DFT results

Pt6Pb4B (R-3m) was studied in DFT-PBE, where its net spin moment equals 0.0 Bohr magnetons per atom.
Within DFT-PBEsol, Nb5Ga3 (I4/mcm) is found to have a net spin moment of 0.0 Bohr magnetons per atom.
Within r2SCAN+rVV10, Tl2AlF5 (P4/mmm) is found to have a net spin moment of 0.0 Bohr magnetons per atom.
BaZn2F6 (C2/m) was studied in DFT-r2SCAN, where its net spin moment equals 0.0 Bohr magnetons per atom.
TlCuAl2Te4 (I-4m2) was studied in HSE06+D3, where its net spin moment equals 0.0 Bohr magnetons per atom.
CaPtBi (F-43m) was studied in r2SCAN+rVV10, where its net spin moment equals 0.0 Bohr magnetons per atom.
ScHf10N12 (P3m1) was studied in DFT-r2SCAN, where its net spin moment equals 0.0 Bohr magnetons per atom.
Within DFT-PBE, CsY3Te4 (R-3m) is found to have a net spin moment of 0.0 Bohr magnetons per atom.